First-principles data

With r2SCAN meta-GGA, we obtain for ZrSi2 [Fddd] a nearest neighbours (Si–Si) of 2.62 Å and a nearest neighbours (Zr–Si) of 2.71 Å.